First-principles data

When Rb substituting for Ba (5-fold site) in Ba5Al6 [P-6m2] (1 in 15) is calculated with PBEsol, the energy of substitution is 1.2 eV.
When Al-site Cr (Cr<sub>Al</sub>) in B1 aluminum nitride (1 in 27) is calculated with HSE06 (remark: doubtful: it includes the strain energy of another functional's geometry), the energy of substitution is 1.2 eV.
We ran SCAN+rVV10 on Ti substituting for Nb (site 2 of 2) in NbRh [Pmma] (1 in 12) (remark: doubtful: it includes the strain energy of another functional's geometry) and found that its energy of substitution is -0.8 eV.
When Hf substituting for Zr in Sc3ZrSn2 [P-4m2] (1 in 4) is calculated with HSE06 (remark: doubtful: it includes the strain energy of another functional's geometry), the energy of substitution is 0.3 eV.